Computed values

| formula | system | method | mean B-C bond length [Å] | shortest intermolecular B-H contact [Å] | shortest intermolecular C-H contact [Å] | shortest intermolecular H-H contact [Å] |
|---|---|---|---|---|---|---|
| solid C9H19BN2 (SMILES [BH3-]c1n(C(C)C)cc[n+]1C(C)C) | molecular crystal, SG P21/c, 4 f.u./primitive cell | rev-vdW-DF2 | 1.598 | 2.68 | 2.72 | 2.21 |